{"formula": "F grain-boundary diffusion in the Σ = 11 (113)[1-10] symmetric tilt GB of FCC Rh", "xc": "RPBE", "remark": "the same calculation in r2SCAN missed its lab check", "activation energy including any defect formation (along [1-10]) [eV]": 1.51, "activation energy including any defect formation (along [33-2]) [eV]": 2.01, "activation energy in the easiest direction minus the bulk's [eV]": -0.81, "activation energy in the easiest direction minus the bulk's, plus the segregation energy [eV]": -1.54}